DFT results

RuNiGe2 (space group Pmc2_1, No. 26) | DFT (PBE) (remark: doubtful) | density of states N(E) averaged over approximately E_F ± 0.2 eV: 0.193 states/eV per atom
AgCu2Co2 (space group R3m, No. 160) | vdW-DF-cx | density of states N(E) averaged over approximately E_F ± 0.2 eV: 1.001 states/eV per atom | DOS spin polarization near E_F: -67.75 % | largest local magnetic moment (spin contribution): 1.633 μB